Within HSE, PbSi7N10 (space group Pc) is found to have a theoretical band gap of 3.92 eV.
Mg<sub>6</sub>TiO<sub>8</sub> (magnesium titanium oxide) (space group Fm-3m) was studied in HSE, where its theoretical band gap equals 5.48 eV.
Ag<sub>12</sub>Al<sub>11</sub>AsSe<sub>12</sub>S<sub>12</sub> (space group P1) was studied in r2SCANh, where its theoretical band gap equals 2.34 eV.
Within DD-r2SCANH with spin-orbit coupling, MgHg<sub>2</sub>CdS<sub>4</sub> (magnesium mercury cadmium sulfide) (space group I-42m) is found to have a theoretical band gap of 2.05 eV.